Simulation summary

- Cs2Hg2Br2I3Cl (Pm), -1.6% uniaxial strain along [001]: GW (G0W0@HSE06) theoretical direct gap E_g,dir 4.351 eV
- Sc8Si2N2Se3S (C2/m): PET-OMAD-S (machine-learned potential) K_0 101 GPa
- keatite (SiO2) (P43212), +1.2% shear strain between [001] and [110]: DFT (PBEsol) (remark: doubtful) hole effective mass (harmonic mean over directions) 3.223 mₑ
- Ti2Ru4Ni2Al3Si (I4mm), -1% biaxial strain in the (001) plane: DFT (r2SCAN) average volume per atom 13 A^3/atom